Calculated properties

With binary-encounter-Bethe (BEB) theory on Hartree-Fock orbitals with an ωB97M-V threshold, we obtain for gaseous InH3(SMe2) (name: (dimethyl sulfide)trihydridoindium) (remark: this method missed its lab check) a peak total electron-impact ionization cross section of 14.6 Å².
With binary-encounter-Bethe (BEB) theory on Hartree-Fock orbitals with an ωB97M-V threshold, we obtain for gaseous AlMe(NEt2) (name: (diethylamido)(methyl)aluminium) (remark: this method missed its lab check) a peak total electron-impact ionization cross section of 19.2 Å².